Calculated properties

Task: estimate the r²SCAN+rVV10 result for MnCuSn2S6 [Pm] (remark: doubtful: it includes the strain energy of another functional's geometry).
Answer: E_f -0.5 eV per atom

Task: estimate the r2SCAN meta-GGA result for Al4Fe5W [P4/mmm] (remark: doubtful: it relaxed to a cell whose proportions differ from the given one's by over 8%).
Answer: E_f -0.1 eV per atom

Q: What does r²SCAN+SOC give for LiTaRuSi [F-43m]?
A: The E_f is -0.5 eV per atom.

Q: What does DFT (PBEsol) give for CrMoAsP3 [Cm]?
A: The E_f is -0.5 eV per atom.